At the DFT (PBEsol) level, half-Heusler LiAlSn (F-43m) shows a longitudinal speed of sound in a polycrystal of 4.846 km/s, a transverse speed of sound in a polycrystal of 2.906 km/s and an elastic Debye temperature of 343.5 K.
According to DFT (PBEsol), MgZn2SeTeS (Cm) (remark: without LO-TO splitting) has a highest zone-center phonon of 352 cm-1.